DFT results

1. near-interfacial O_i defect in an a-HfO2/a-InGaZn4O7 stack, amorphous InGaZn4O7 layer, 4.0 Å away from interface 2, bonded to 1 oxygen when the charge is +2 and to 4 zinc when it is -2: r2SCAN meta-GGA (remark: one site in one model; not converged with the cell's size; the same calculation in HSE06 missed its lab check) effective correlation energy U (charge +1) 0.06 eV, effective correlation energy U (charge 0) 0.46 eV
2. Si vacancy near the interface of Hf0.5Zr0.5O2/SiO2 on (001)-oriented Si, in Si, d = 7.2 Å from interface 1 (top Si(001) face/SiO2), site CN = 4 (Si): r2SCAN meta-GGA (remark: one site in one model; a nearby site is lower; a lower state of another sort isn't counted; the defect moves or rebonds away from this site; the same calculation in HSE06 missed its lab check) effective correlation energy U (charge 0) 0.26 eV, effective correlation energy U (charge -1) 0.22 eV